Simulation summary

DFT (PBEsol) gives O diffusion along the Σ5(210)[001] STGB in fcc Rh (remark: the same calculation in r2SCAN missed its lab check) a segregation energy from its most stable site in bulk Rh (negative if bound) of -1.65 eV. In experiments on Si (Fd-3m), the defect level below the conduction band is 0.19 eV (for Te, deep donor, Te-implanted, pulsed ruby laser annealed, temperature-dependent Hall) and the defect level below the conduction band is 198.8 meV (for Te, donor, optical ionisation energy). DFT (r2SCAN) gives a substitutional Te impurity in Si (total magnetization (μB): 1 for q = +1, 0 for q = 0) (remark: this method missed its lab check) a transition level above valence band (+1/0) of 0.67 eV and a transition level below conduction band (+1/0) of 0.11 eV. r2SCAN with HSE06 band edges gives Zn-site Pd in ZnO (remark: less sure for a partly filled d or f shell; a charge may not be stable; the host's gap may be too narrow) a transition level above valence band (0/-1) of 2.46 eV and a transition level below conduction band (0/-1) of 0.08 eV. HSE06 ΔSCF on r2SCAN geometries predicts that an O atom (neighbours Zn at 1.92 Å (which has 3 O), Zn at 1.95 Å (4 O), Zn at 2.01 Å (4 O), Zn at 2.20 Å (4 O)) in amorphous gallium-zinc oxide (1:5 Ga:Zn) (quenched sample no. 2, free of defects) (remark: not checked against measurements; a learned potential made the glass) has a core-level O 1s binding-energy shift (relative to its element's mean in the defect-free film) of 0.32 eV. PBEsol on r2SCAN geometries gives Fe dissolved in CuAl2 (I4/mcm, tetragonal) (chemical potentials bounded by the elemental phases or spontaneous vacancy formation, competing compounds not considered) (remark: the same calculation in r2SCAN missed its lab check; this route is in doubt) an equilibrium activation energy of diffusion by Al vacancies, from its most stable site (Cu-rich) of 2.97 eV and an equilibrium activation energy of diffusion by Al vacancies, from its most stable site (Al-rich) of 4.02 eV. BEEF-vdW on rev-vdW-DF2 geometries predicts that an ordered monolayer of the phosphonic acid C12H11O3P (R-PO(OH)2 → RPO3H* + ½ H2, R = biphenyl-4-yl) on bare (110)-oriented molybdenum surface (remark: this kind of calculation missed its lab check) has a packing density with the lowest energy per molecule (out of 3.58, 4.09 and 4.77) of 4.77 molecules/nm². DFT (r2SCAN) gives polar orthorhombic (Pca21) Hf0.5Zr0.5O2 ((111) film at -1% biaxial strain, one quasi-random Hf16Zr16O64 cell) (remark: not checked against measurements) a computed band gap of 4.59 eV. scalar-relativistic r2SCAN gives an isolated system of one neutral yttrium atom and one neutral lanthanum atom (lowest electronic state found, unrestricted calculation) a net number of unpaired spins (1.4 Å apart) of 4, a net number of unpaired spins (1.5 Å apart) of 4, a net number of unpaired spins (1.6 Å apart) of 4, a net number of unpaired spins (1.8 Å apart) of 4, a net number of unpaired spins (2 Å apart) of 0.00 and a net number of unpaired spins (2.2 Å apart) of 0.00. CCSD(T)//ωB97X-D3(BJ) gives the gas-phase dissociative electron attachment e⁻ + SbMe3 → SbMe2⁻ + CH3 (remark: not checked against measurements) a thermochemical threshold energy at 0 K of 1.60 eV. PBE0-D3(BJ)//ωB97X-D3(BJ) gives the gas-phase dissociative electron attachment e⁻ + BCl2(acac) → BCl2 + acac⁻ (acac: acetylacetonato) (remark: not checked against measurements) a thermochemical threshold energy at 0 K of 2.95 eV. one-shot HSE06 on r2SCAN+rVV10 orbitals and geometries gives a free-standing (-101) film of 16 cation layers cut from monoclinic (P21/c) HfO2 (bare) (remark: not checked against measurements; the k-mesh can miss a band edge) an electron affinity (from the bulk band edge, mean of both faces) of 1.96 eV. r2SCAN + Landauer transport predicts that the C54 TiSi2(001)/O/C54 TiSi2(001) stack with an interfacial O coverage of 15.3 atoms/nm² (bottom layer first, close-packed atomic rows parallel, lattice parameters ordered a < b < c) (remark: this method missed its lab check on sharp joins of pure metals; an idealized interface; a lower structure may exist) has a specific resistance of 9.63 fΩ m², a mean electron reflection probability of 83.8 % and a Landauer conductance per area of 0.08708 ×10¹⁵ S/m².